{"formula": "4H-SiC", "case": "complex of substitutional titanium on the silicon site and a silicon-site vacancy, 4H polytype, q = -2, S = 1, h and k sites of the Si sublattice, near-Cs symmetry", "xc": "PBEsol on HSE06 geometries", "remark": "such values missed their lab check; not corrected for spin contamination; values under 150 MHz may be the supercell's", "DSS [MHz]": 1770, "spin-spin ZFS parameter abs(ESS) [MHz]": 32}
{"formula": "GaP", "case": "gallium-site vacancy, charge q = -1, electron spin 1, symmetry ≈ C_3v", "xc": "DD-PBE0 on HSE06 geometries", "remark": "such values missed their lab check; not corrected for spin contamination", "DSS [MHz]": 766, "spin-spin ZFS parameter abs(ESS) [MHz]": 0.00}
{"formula": "bixbyite In2O3", "sg": "Ia-3, cubic", "case": "substitutional nitrogen on the oxygen site, net charge +3, spin quantum number 1, approx. C1 local symmetry", "xc": "r2SCAN on HSE06 geometries", "remark": "such values missed their lab check; not corrected for spin contamination", "DSS [MHz]": 35196, "spin-spin ZFS parameter abs(ESS) [MHz]": 270}
{"formula": "h-BN", "sg": "P6_3/mmc, hexagonal", "case": "boron-site vacancy, lattice parameters fixed at measured values, defect charge -1, total spin 1, approximate point group D3h", "xc": "DD-PBE0 on HSE06 geometries", "remark": "such values missed their lab check; not corrected for spin contamination", "DSS [MHz]": 2677, "spin-spin ZFS parameter abs(ESS) [MHz]": 0.00}
{"formula": "quartz (SiO2)", "sg": "P3_221, trigonal", "case": "complex of substitutional gallium on the silicon site and substitutional nitrogen on the oxygen site, net charge 0, spin quantum number 1, approx. C1 local symmetry", "xc": "PBEsol on HSE06 geometries", "remark": "such values missed their lab check; not corrected for spin contamination; values under 150 MHz may be the supercell's", "DSS [MHz]": 42241, "spin-spin ZFS parameter abs(ESS) [MHz]": 75}
{"formula": "MgO", "case": "substitutional nitrogen on the oxygen site, spin-1 center with charge +1, near-D3d configuration", "xc": "PBEsol on HSE06 geometries", "remark": "such values missed their lab check; not corrected for spin contamination", "DSS [MHz]": 25962, "spin-spin ZFS parameter abs(ESS) [MHz]": 0.00}
{"formula": "rutile GeO2", "case": "germanium-site vacancy, defect charge 0, total spin 1, approximate point group Cs", "xc": "r2SCAN on HSE06 geometries", "remark": "such values missed their lab check; a lower, rearranged state exists; the state is in doubt; the ground state is unsure; not corrected for spin contamination", "DSS [MHz]": 52927, "spin-spin ZFS parameter abs(ESS) [MHz]": 175}
{"formula": "alpha-Al2O3", "sg": "R-3c", "case": "N on O's site next to N on O's site, charge +2, spin 1, about C1 symmetry", "xc": "HSE06", "remark": "such values missed their lab check; not corrected for spin contamination", "DSS [MHz]": 20244, "spin-spin ZFS parameter abs(ESS) [MHz]": 187}
{"formula": "InGaZnO4", "sg": "P2/m", "case": "N on O's site, Ga and Zn ordered in rows, charge +1, spin 1, on the O site with 2 Ga and 2 Zn at a mean 1.99 Å, about Cs symmetry", "xc": "DD-PBE0 on HSE06 geometries", "remark": "such values missed their lab check; this charge is never the stable one; not corrected for spin contamination", "DSS [MHz]": 36472, "spin-spin ZFS parameter abs(ESS) [MHz]": 783}
{"formula": "ZnO", "case": "substitutional nitrogen on the oxygen site, net charge +1, spin quantum number 1, approx. C1 local symmetry", "xc": "r2SCAN on HSE06 geometries", "remark": "such values missed their lab check; this charge is never the stable one; not corrected for spin contamination", "DSS [MHz]": 23505, "spin-spin ZFS parameter abs(ESS) [MHz]": 850}
{"formula": "Si", "case": "substitutional magnesium atom, charge q = 0, electron spin 1, symmetry ≈ C_3v", "xc": "r2SCAN on HSE06 geometries", "remark": "such values missed their lab check; not corrected for spin contamination", "DSS [MHz]": 426, "spin-spin ZFS parameter abs(ESS) [MHz]": 0.00}
{"formula": "C", "sg": "Fd-3m", "case": "Cl on C's site, charge +1, spin 1, about C2v symmetry", "xc": "r2SCAN on HSE06 geometries", "remark": "such values missed their lab check; not corrected for spin contamination; D's sign means little", "DSS [MHz]": 3828, "spin-spin ZFS parameter abs(ESS) [MHz]": 1084}
{"formula": "AlN", "case": "nitrogen-on-aluminum antisite, defect charge -2, total spin 1, approximate point group Cs", "xc": "PBEsol on HSE06 geometries", "remark": "such values missed their lab check; not corrected for spin contamination; values under 150 MHz may be the supercell's", "DSS [MHz]": 28108, "spin-spin ZFS parameter abs(ESS) [MHz]": 9}
{"formula": "rutile TiO2", "sg": "P4_2/mnm, tetragonal", "case": "titanium-site vacancy, net charge 0, spin quantum number 1, approx. C1 local symmetry", "xc": "r2SCAN on HSE06 geometries", "remark": "such values missed their lab check; the state is in doubt; not corrected for spin contamination", "DSS [MHz]": 54323, "spin-spin ZFS parameter abs(ESS) [MHz]": 456}